Calculated properties

β-CaB$_{4}$O$_{7}$ was studied in HSE, where its volume equals 8.1 Å³ per atom.
Hf$_{3}$ScN$_{5}$ (space group P2$_{1}$/m) was studied in r²SCAN, where its volume equals 13.0 Å³ per atom.
Within r²SCAN, the (02$\bar{2}$1) surface of Nb$_{3}$BiLi$_{12}$O$_{16}$ (space group R3m) is found to have a surface energy of 0.69 J/m².
Within r²SCAN, PdGeO$_{3}$ (space group Pmma) is found to have a density of 5.81 g/cm³ and a cohesive energy of 4.48 eV/atom.
Within r²SCAN+U, scheelite-type VLuO$_{4}$ (space group I4$_{1}$/a) is found to have a mean linear thermal expansion at 300 K in the full quasi-harmonic approximation by r2SCAN+U of 6.9 10⁻⁶/K and a share of the positive part of the expansion at 300 K that modes with a negative Grüneisen parameter cancel, by r2SCAN+U of 0.00 %. In experiments on VLuO4 (zircon, I41/amd), the linear thermal expansion coefficient is 6.34 10⁻⁶/K (298 to 1273 K, average over axes, high-temperature XRD).
Na at an interstitial site (Na$_{\mathrm{i}}$) in TiHfBa$_{2}$O$_{6}$ (space group Fm$\bar{3}$m) was studied in r²SCAN, against HSE06's band edges, where its defect's donor level, below the conduction-band bottom equals 0.30 eV and its defect's deepest level, from the nearer band edge equals 0.30 eV.
Zr$_{5}$Ca$_{3}$O$_{13}$ (space group P$\bar{1}$) was studied in r²SCAN, where its energy above competing phases equals 80 meV/atom.
Within r²SCAN, the (110) surface of Mg$_{2}$AsN$_{3}$ (space group Cmc2$_{1}$) is found to have a surface energy of 1.68 J/m².
W$_{24}$N$_{47}$H (space group C2) was studied in r²SCANh, where its formation energy equals -0.21 eV per atom.
Ti$_{8}$In$_{3}$O$_{17}$ (space group C2/m) was studied in r²SCAN, where its shear modulus equals 49 GPa and its Young's modulus equals 131 GPa.
V2MoRu (space group Fm-3m) was studied in r²SCAN+rVV10, where its bulk modulus equals 265 GPa.
Within r²SCAN, HfCa$_{2}$O$_{4}$ (space group Pbam) is found to have a density of 5.84 g/cm³, an energy above competing phases of 3 meV/atom and a cohesive energy of 6.65 eV/atom.